Computed values

RbAu3S2 (P-3m1)
functional: SevenNet-0 (machine-learned potential)
formation energy: -0.47 eV/atom

TlPbTeI (R3m)
functional: PBEsol
elastic Debye temperature: 120.3 K

Sc2BaSnO6 (R3)
functional: PBEsol
remark: doubtful
hole mass (harmonic mean over directions): 2.201 m_e

HgSnCl6 (R-3)
functional: LDA
mean electron effective mass: 0.33 m_e